According to HSE06 hybrid DFT, monoclinic Na2Ti2O5 (sodium dititanate) (space group C2/m) has a computed smallest direct gap of 4.82 eV, a mass per unit volume of 2.72 g cm⁻³ and an energy relative to the most stable decomposition products of 46 meV per atom. As measured, Na2Ti2O5 (orthorhombic) has a density of 3.42 g/cm³.
According to HSE06 hybrid DFT, monoclinic SrYAgS3 (space group C2/m) has a computed smallest direct gap of 1.82 eV and a bandgap calculated with spin–orbit coupling (SOC) of 1.78 eV.
At the HSE06 hybrid DFT level, monoclinic Pa2O3(OH)4·5H2O (space group C2) shows a computed smallest direct gap of 5.28 eV.
At the HSE06 hybrid DFT level, monoclinic SnIrTe (space group P21/c) shows a computed smallest direct gap of 0.87 eV.